First-principles data

At the r²SCAN level, an O atom (bonded to 4 Zn at 1.92 to 2.07 Å) in InGaZnO4 with an amorphous structure (defect-free, melt-quenched sample 3) (remark: such values missed their lab check; a learned potential made the glass) shows an oxygen-17 quadrupolar coupling C_Q of -1.98 MHz and an electric-field-gradient (EFG) asymmetry η of 0.50.